Calculated properties

- Ag(100) on top of KAuO2(010): r²SCAN+rVV10 (remark: this method failed a lab check: work of separation) W_sep 0.298 J m-2
- rhombohedral CuAlO2(11-20) on top of WS2(0001): r²SCAN+rVV10 W_sep 0.440 J m-2, smallest cross-interface atomic separation 2.75 Å, interfacial dipole shift 0.0559 eV
- F-43m GaP(110) on P-4m2 CdZnTe2(100) [zincblende (110)]: r²SCAN+rVV10 W_sep 0.491 J m-2, smallest cross-interface atomic separation 2.49 Å, interfacial dipole shift 0.250 eV
- W2C(101) on top of 1T'-MoTe2(001): r²SCAN+rVV10 W_sep 1.89 J m-2, smallest cross-interface atomic separation 2.66 Å, contact potential difference V_CPD -0.478 eV
- Fd-3m MgAl2O4(110) on R-3m RbLaO2(10-14): r²SCAN+rVV10 W_sep 1.20 J m-2, smallest cross-interface atomic separation 1.82 Å, interfacial dipole shift 2.25 eV
- HfGeO4(001) on top of ScAlCO(01-12): r²SCAN+rVV10 W_sep 1.42 J m-2, smallest cross-interface atomic separation 1.79 Å, interfacial dipole shift 0.806 eV
- R-3 ZnGeO3(0001) on P42/nmc HfO2(001): r²SCAN+rVV10 W_sep 0.800 J m-2, smallest cross-interface atomic separation 1.99 Å, interfacial dipole shift -0.150 eV
- Ru(0001) on top of ZrW2(111): r²SCAN+rVV10 W_sep 5.96 J m-2, smallest cross-interface atomic separation 2.65 Å, contact potential difference V_CPD 0.0796 eV